- monoclinic Pb3ZrTi2O9 (Pm, no. 6), shear strain of +1.5% between the [100] and [010] directions: r2SCAN meta-GGA (remark: doubtful) hole eff. mass (directional harmonic avg.) 0.559 mₑ
- orthorhombic ordered Ga0.5Al0.5BSb2 (Pmm2, no. 25): DFT (PBEsol) ΔHf 0.63 eV per atom